Calculated properties

A neutral Cu-on-Mg antisite in MgLaCuZn (F-43m) (32-atom cell) was studied in hybrid DFT (HSE06), where its average DOS within approximately ±0.4 eV of the Fermi level equals 0.466 states/eV per atom.

Silicon at the antimony position (Si_Sb) in SnSbTe3 (P21/m) (site fraction 1/8) was studied in DFT (LDA), where its average DOS within approximately ±0.4 eV of the Fermi level equals 0.429 states/eV per atom.